Calculated properties

We ran DFT-r2SCAN on Co6B2As in Immm and found that its compression modulus is 225 GPa.

We ran r2SCAN+rVV10 on WMo2Te6 in P21/m and found that its compression modulus is 40 GPa.

We ran DFT-r2SCAN on CoPt in P4/nmm and found that its compression modulus is 240 GPa.

When Co2Ni5Si in P4/mmm is calculated with DFT-r2SCAN, the compression modulus is 227 GPa.

When ThNbC2 in Pnma is calculated with DFT-PBEsol, the compression modulus is 210 GPa.

When HfNi2Pt in Cmcm is calculated with DFT-r2SCAN, the compression modulus is 215 GPa.

When TiFeOsSi in F-43m is calculated with DFT-r2SCAN, the compression modulus is 268 GPa.

We ran r2SCAN+rVV10 on AgPt2SeS2 in C2/m and found that its compression modulus is 76 GPa.